First-principles data

Bi (No. 194), (11-20) slab, 10.7-Å-thick slab; PBEsol+D3(BJ) (remark: doubtful); work function 3.72 eV; vs lab value: Bi (rhombohedral, R-3m): work function 4.34 eV
SrPdSb (No. 194); DFT-PBEsol; elastic constant C33 64.07 GPa; elastic constant C44 24.82 GPa; Poisson's ratio (Hill average) 0.318; longitudinal speed of sound in a polycrystal 3.791 km/s; transverse speed of sound in a polycrystal 1.960 km/s; elastic Debye temperature 219.0 K
Sc2AsTe (No. 194), (11-20) slab, 5.9-Å-thick slab; DFT-HSE06; work function 3.72 eV
PtNiAgAl3 (No. 156), (11-20) slab, 7.2-Å-thick slab; DFT-PBEsol; work function 4.46 eV